DFT results

| Formula | Space group | System | Theory | Calculated energy band gap [eV] |
|---|---|---|---|---|
| Fe4Co4PtNi | Amm2, #38 | 5 GPa | v2-sregTM | 0.0 |
| SrAl2SnO6 | P4/mmm, #123 | - | rSCAN | 0.0 |